Simulation summary

r²SCAN+rVV10 run on slab model of the orthorhombic Pca21 Hf0.5Zr0.5O2 (001) surface (free-standing, 6 cation layers), 4 H2O adsorbed per side and 1 H⁺ moved to the negative side from the positive side for every 26 Å², alternately stacked Hf and Zr planes, polar direction parallel to c (remark: not checked against measurements) finished: mean Bader charge of H2O bound to no cations (at the polarization's negative face) = 0.00 e, average length of the bond from H2O to its 1 coordinating metal ion at the negative polar termination = 2.27 Å, mean atoms-in-molecules (AIM) charge of H2O linked to 1 cation on the negatively poled face = -0.03 e